Simulation summary

1. monoclinic CdSbO2F (P21/m), under biaxial strain of +1% in the (100) plane: DFT (LDA) volume 15.0 Å³ per atom
2. Ta2Pd (I4/mmm): optB86b-vdW volume 16.8 Å³ per atom